First-principles data

At the transition-state theory on ωB97M-V//PBE0-D3(BJ) level, the gas-phase reaction Si(vinyl)4 → SiH(vinyl)3 + C2H2 (remark: not checked against measurements) shows a log10 of the high-pressure-limit unimolecular rate constant k∞ in s⁻¹ at 200 °C of -27.9, a log10 of the high-pressure-limit unimolecular rate constant k∞ in s⁻¹ at 300 °C of -20.6 and a log10 of the high-pressure-limit unimolecular rate constant k∞ in s⁻¹ at 400 °C of -15.5.
At the transition-state theory on PBE0-D3(BJ) level, the gas-phase reaction Zr(iPr)Cl3 → ZrHCl3 + propene (remark: not checked against measurements; the saddle lies below the separated products) shows a log10 of the high-pressure-limit unimolecular rate constant k∞ in s⁻¹ at 200 °C of -0.7, a log10 of the high-pressure-limit unimolecular rate constant k∞ in s⁻¹ at 300 °C of 1.7 and a log10 of the high-pressure-limit unimolecular rate constant k∞ in s⁻¹ at 400 °C of 3.4.
According to transition-state theory on ωB97M-V//PBE0-D3(BJ), the gas-phase reaction GeMe3(NHMe) → GeHMe3 + HN=CH2 (remark: not checked against measurements) has a log10 of the high-pressure-limit unimolecular rate constant k∞ in s⁻¹ at 200 °C of -22.6, a log10 of the high-pressure-limit unimolecular rate constant k∞ in s⁻¹ at 300 °C of -16.4 and a log10 of the high-pressure-limit unimolecular rate constant k∞ in s⁻¹ at 400 °C of -12.1.
At the transition-state theory on ωB97M-V//PBE0-D3(BJ) level, the gas-phase reaction CoHF → Co + HF (remark: not checked against measurements) shows a log10 of the high-pressure-limit unimolecular rate constant k∞ in s⁻¹ at 200 °C of -12.2, a log10 of the high-pressure-limit unimolecular rate constant k∞ in s⁻¹ at 300 °C of -7.6 and a log10 of the high-pressure-limit unimolecular rate constant k∞ in s⁻¹ at 400 °C of -4.4.
According to transition-state theory on ωB97M(2)//PBE0-D3(BJ), the gas-phase reaction Te(OEt)2 → Te(OH)(OEt) + C2H4 (remark: not checked against measurements) has a log10 of the high-pressure-limit unimolecular rate constant k∞ in s⁻¹ at 200 °C of -13.3, a log10 of the high-pressure-limit unimolecular rate constant k∞ in s⁻¹ at 300 °C of -8.4 and a log10 of the high-pressure-limit unimolecular rate constant k∞ in s⁻¹ at 400 °C of -5.0.
At the transition-state theory on ωB97M(2)//PBE0-D3(BJ) level, the gas-phase reaction BH2(iPr) → BH3 + propene (remark: not checked against measurements; the saddle lies below the separated products) shows a log10 of the high-pressure-limit unimolecular rate constant k∞ in s⁻¹ at 200 °C of 3.7, a log10 of the high-pressure-limit unimolecular rate constant k∞ in s⁻¹ at 300 °C of 5.6 and a log10 of the high-pressure-limit unimolecular rate constant k∞ in s⁻¹ at 400 °C of 6.7.
At the transition-state theory on ωB97M-V//PBE0-D3(BJ) level, the gas-phase reaction AsH2(NCO) → AsH + HNCO (remark: not checked against measurements; the products need a change of spin) shows a log10 of the high-pressure-limit unimolecular rate constant k∞ in s⁻¹ at 200 °C of -10.5, a log10 of the high-pressure-limit unimolecular rate constant k∞ in s⁻¹ at 300 °C of -6.3 and a log10 of the high-pressure-limit unimolecular rate constant k∞ in s⁻¹ at 400 °C of -3.3.
According to transition-state theory on CCSD(T)//PBE0-D3(BJ), the gas-phase reaction GaCl2(NEtMe) → GaHCl2 + MeN=CHMe (remark: not checked against measurements) has a log10 of the high-pressure-limit unimolecular rate constant k∞ in s⁻¹ at 200 °C of -5.8, a log10 of the high-pressure-limit unimolecular rate constant k∞ in s⁻¹ at 300 °C of -2.5 and a log10 of the high-pressure-limit unimolecular rate constant k∞ in s⁻¹ at 400 °C of -0.1.
At the transition-state theory on ωB97M-V//PBE0-D3(BJ) level, the gas-phase reaction Nb(OMe)5 → NbH(OMe)4 + HCHO (remark: not checked against measurements; the saddle lies below the separated products) shows a log10 of the high-pressure-limit unimolecular rate constant k∞ in s⁻¹ at 200 °C of -8.0, a log10 of the high-pressure-limit unimolecular rate constant k∞ in s⁻¹ at 300 °C of -4.2 and a log10 of the high-pressure-limit unimolecular rate constant k∞ in s⁻¹ at 400 °C of -1.6.
According to transition-state theory on PBE0-D3(BJ), the gas-phase reaction GeMe3(tBu) → GeHMe3 + Me2C=CH2 (remark: not checked against measurements) has a log10 of the high-pressure-limit unimolecular rate constant k∞ in s⁻¹ at 200 °C of -28.9, a log10 of the high-pressure-limit unimolecular rate constant k∞ in s⁻¹ at 300 °C of -21.4 and a log10 of the high-pressure-limit unimolecular rate constant k∞ in s⁻¹ at 400 °C of -16.2.
At the transition-state theory on PBE0-D3(BJ) level, the gas-phase reaction SeH(NMe2) → Se + HNMe2 (remark: not checked against measurements; the products need a change of spin) shows a log10 of the high-pressure-limit unimolecular rate constant k∞ in s⁻¹ at 200 °C of -1.9, a log10 of the high-pressure-limit unimolecular rate constant k∞ in s⁻¹ at 300 °C of 0.7 and a log10 of the high-pressure-limit unimolecular rate constant k∞ in s⁻¹ at 400 °C of 2.6.
According to transition-state theory on PBE0-D3(BJ), the gas-phase reaction SbH2(OtBu) → SbH2(OH) + Me2C=CH2 (remark: not checked against measurements) has a log10 of the high-pressure-limit unimolecular rate constant k∞ in s⁻¹ at 200 °C of -11.1, a log10 of the high-pressure-limit unimolecular rate constant k∞ in s⁻¹ at 300 °C of -6.8 and a log10 of the high-pressure-limit unimolecular rate constant k∞ in s⁻¹ at 400 °C of -3.7.
At the transition-state theory on PBE0-D3(BJ) level, the gas-phase reaction Si(vinyl)(NMe2)3 → SiH(NMe2)3 + C2H2 (remark: not checked against measurements) shows a log10 of the high-pressure-limit unimolecular rate constant k∞ in s⁻¹ at 200 °C of -26.7, a log10 of the high-pressure-limit unimolecular rate constant k∞ in s⁻¹ at 300 °C of -19.6 and a log10 of the high-pressure-limit unimolecular rate constant k∞ in s⁻¹ at 400 °C of -14.6.
According to transition-state theory on ωB97M(2)//PBE0-D3(BJ), the gas-phase reaction GaMe2(iPr) → GaHMe2 + propene (remark: not checked against measurements) has a log10 of the high-pressure-limit unimolecular rate constant k∞ in s⁻¹ at 200 °C of -4.4, a log10 of the high-pressure-limit unimolecular rate constant k∞ in s⁻¹ at 300 °C of -1.4 and a log10 of the high-pressure-limit unimolecular rate constant k∞ in s⁻¹ at 400 °C of 0.7.
According to transition-state theory on ωB97M(2)//PBE0-D3(BJ), the gas-phase reaction TaCl4(OiPr) → TaCl4(OH) + propene (remark: not checked against measurements) has a log10 of the high-pressure-limit unimolecular rate constant k∞ in s⁻¹ at 200 °C of -2.7, a log10 of the high-pressure-limit unimolecular rate constant k∞ in s⁻¹ at 300 °C of 0.2 and a log10 of the high-pressure-limit unimolecular rate constant k∞ in s⁻¹ at 400 °C of 2.3.
According to transition-state theory on ωB97M(2)//PBE0-D3(BJ), the gas-phase reaction SbH2(OEt) → SbH + EtOH (remark: not checked against measurements; the products need a change of spin) has a log10 of the high-pressure-limit unimolecular rate constant k∞ in s⁻¹ at 200 °C of -8.3, a log10 of the high-pressure-limit unimolecular rate constant k∞ in s⁻¹ at 300 °C of -4.5 and a log10 of the high-pressure-limit unimolecular rate constant k∞ in s⁻¹ at 400 °C of -1.8.
At the transition-state theory on CCSD(T)//PBE0-D3(BJ) level, the gas-phase reaction TaCl4(NEtMe) → TaCl4(NHMe) + C2H4 (remark: not checked against measurements) shows a log10 of the high-pressure-limit unimolecular rate constant k∞ in s⁻¹ at 200 °C of -15.2, a log10 of the high-pressure-limit unimolecular rate constant k∞ in s⁻¹ at 300 °C of -10.1 and a log10 of the high-pressure-limit unimolecular rate constant k∞ in s⁻¹ at 400 °C of -6.5.
At the transition-state theory on ωB97M-V//PBE0-D3(BJ) level, the gas-phase reaction Ti(NiPr2)4 → TiH(NiPr2)3 + iPrN=CMe2 (remark: not checked against measurements) shows a log10 of the high-pressure-limit unimolecular rate constant k∞ in s⁻¹ at 200 °C of -8.0, a log10 of the high-pressure-limit unimolecular rate constant k∞ in s⁻¹ at 300 °C of -4.2 and a log10 of the high-pressure-limit unimolecular rate constant k∞ in s⁻¹ at 400 °C of -1.5.
According to transition-state theory on r2SCAN-D4//PBE0-D3(BJ), the gas-phase reaction Sb(OiPr)3 → Sb(OH)(OiPr)2 + propene (remark: not checked against measurements) has a log10 of the high-pressure-limit unimolecular rate constant k∞ in s⁻¹ at 200 °C of -11.1, a log10 of the high-pressure-limit unimolecular rate constant k∞ in s⁻¹ at 300 °C of -6.7 and a log10 of the high-pressure-limit unimolecular rate constant k∞ in s⁻¹ at 400 °C of -3.7.
At the transition-state theory on ωB97M-V//PBE0-D3(BJ) level, the gas-phase reaction Si(NMe2)3(OEt) → Si(NMe2)3(OH) + C2H4 (remark: not checked against measurements) shows a log10 of the high-pressure-limit unimolecular rate constant k∞ in s⁻¹ at 200 °C of -16.3, a log10 of the high-pressure-limit unimolecular rate constant k∞ in s⁻¹ at 300 °C of -11.0 and a log10 of the high-pressure-limit unimolecular rate constant k∞ in s⁻¹ at 400 °C of -7.3.
At the transition-state theory on r2SCAN-D4//PBE0-D3(BJ) level, the gas-phase reaction SiH3(NMe2) → SiH2 + HNMe2 (remark: not checked against measurements; the saddle lies below the separated products) shows a log10 of the high-pressure-limit unimolecular rate constant k∞ in s⁻¹ at 200 °C of -15.1, a log10 of the high-pressure-limit unimolecular rate constant k∞ in s⁻¹ at 300 °C of -10.1 and a log10 of the high-pressure-limit unimolecular rate constant k∞ in s⁻¹ at 400 °C of -6.6.
At the transition-state theory on ωB97M(2)//PBE0-D3(BJ) level, the gas-phase reaction AlH2(NiPr2) → AlH + HNiPr2 (remark: not checked against measurements; the program warned about an electronic state) shows a log10 of the high-pressure-limit unimolecular rate constant k∞ in s⁻¹ at 200 °C of -17.6, a log10 of the high-pressure-limit unimolecular rate constant k∞ in s⁻¹ at 300 °C of -12.2 and a log10 of the high-pressure-limit unimolecular rate constant k∞ in s⁻¹ at 400 °C of -8.4.
According to transition-state theory on r2SCAN-D4//PBE0-D3(BJ), the gas-phase reaction SnMe3(NHEt) → SnMe3(NH2) + C2H4 (remark: not checked against measurements) has a log10 of the high-pressure-limit unimolecular rate constant k∞ in s⁻¹ at 200 °C of -13.8, a log10 of the high-pressure-limit unimolecular rate constant k∞ in s⁻¹ at 300 °C of -9.1 and a log10 of the high-pressure-limit unimolecular rate constant k∞ in s⁻¹ at 400 °C of -5.8.
At the transition-state theory on r2SCAN-D4//PBE0-D3(BJ) level, the gas-phase reaction GeH3(SMe) → GeH2 + MeSH (remark: not checked against measurements; the saddle lies below the separated products) shows a log10 of the high-pressure-limit unimolecular rate constant k∞ in s⁻¹ at 200 °C of -6.3, a log10 of the high-pressure-limit unimolecular rate constant k∞ in s⁻¹ at 300 °C of -2.8 and a log10 of the high-pressure-limit unimolecular rate constant k∞ in s⁻¹ at 400 °C of -0.4.
According to transition-state theory on ωB97M-V//PBE0-D3(BJ), the gas-phase reaction BH2Me → BH + CH4 (remark: not checked against measurements) has a log10 of the high-pressure-limit unimolecular rate constant k∞ in s⁻¹ at 200 °C of -30.7, a log10 of the high-pressure-limit unimolecular rate constant k∞ in s⁻¹ at 300 °C of -23.0 and a log10 of the high-pressure-limit unimolecular rate constant k∞ in s⁻¹ at 400 °C of -17.5.
At the transition-state theory on r2SCAN-D4//ωB97M-V level, the gas-phase reaction GeH3Br → GeH2 + HBr (remark: not checked against measurements; the saddle lies below the separated products) shows a log10 of the high-pressure-limit unimolecular rate constant k∞ in s⁻¹ at 200 °C of -8.9, a log10 of the high-pressure-limit unimolecular rate constant k∞ in s⁻¹ at 300 °C of -4.4 and a log10 of the high-pressure-limit unimolecular rate constant k∞ in s⁻¹ at 400 °C of -1.2.
According to transition-state theory on PBE0-D3(BJ), the gas-phase reaction SnMe3(OMe) → SnHMe3 + HCHO (remark: not checked against measurements) has a log10 of the high-pressure-limit unimolecular rate constant k∞ in s⁻¹ at 200 °C of -10.3, a log10 of the high-pressure-limit unimolecular rate constant k∞ in s⁻¹ at 300 °C of -6.2 and a log10 of the high-pressure-limit unimolecular rate constant k∞ in s⁻¹ at 400 °C of -3.4.
At the transition-state theory on ωB97M-V//PBE0-D3(BJ) level, the gas-phase reaction Ge(iPr)Cl3 → GeHCl3 + propene (remark: not checked against measurements) shows a log10 of the high-pressure-limit unimolecular rate constant k∞ in s⁻¹ at 200 °C of -27.0, a log10 of the high-pressure-limit unimolecular rate constant k∞ in s⁻¹ at 300 °C of -19.9 and a log10 of the high-pressure-limit unimolecular rate constant k∞ in s⁻¹ at 400 °C of -15.0.
At the transition-state theory on r2SCAN-D4//PBE0-D3(BJ) level, the gas-phase reaction TaF4(NHMe) → TaHF4 + HN=CH2 (remark: not checked against measurements; the saddle lies below the separated products) shows a log10 of the high-pressure-limit unimolecular rate constant k∞ in s⁻¹ at 200 °C of -9.2, a log10 of the high-pressure-limit unimolecular rate constant k∞ in s⁻¹ at 300 °C of -5.3 and a log10 of the high-pressure-limit unimolecular rate constant k∞ in s⁻¹ at 400 °C of -2.6.
According to transition-state theory on PBE0-D3(BJ)//ωB97M-V, the gas-phase reaction PH2(CF3) → PH + CHF3 (remark: not checked against measurements; the products need a change of spin) has a log10 of the high-pressure-limit unimolecular rate constant k∞ in s⁻¹ at 200 °C of -19.5, a log10 of the high-pressure-limit unimolecular rate constant k∞ in s⁻¹ at 300 °C of -13.7 and a log10 of the high-pressure-limit unimolecular rate constant k∞ in s⁻¹ at 400 °C of -9.6.
According to transition-state theory on ωB97M(2)//PBE0-D3(BJ), the gas-phase reaction S(NEtMe)2 → S(NHMe)(NEtMe) + C2H4 (remark: not checked against measurements) has a log10 of the high-pressure-limit unimolecular rate constant k∞ in s⁻¹ at 200 °C of -18.5, a log10 of the high-pressure-limit unimolecular rate constant k∞ in s⁻¹ at 300 °C of -13.0 and a log10 of the high-pressure-limit unimolecular rate constant k∞ in s⁻¹ at 400 °C of -9.0.
According to transition-state theory on ωB97M(2)//PBE0-D3(BJ), the gas-phase reaction SiH3(CH2SiMe3) → SiH2 + SiMe4 (remark: not checked against measurements) has a log10 of the high-pressure-limit unimolecular rate constant k∞ in s⁻¹ at 200 °C of -19.6, a log10 of the high-pressure-limit unimolecular rate constant k∞ in s⁻¹ at 300 °C of -13.8 and a log10 of the high-pressure-limit unimolecular rate constant k∞ in s⁻¹ at 400 °C of -9.8.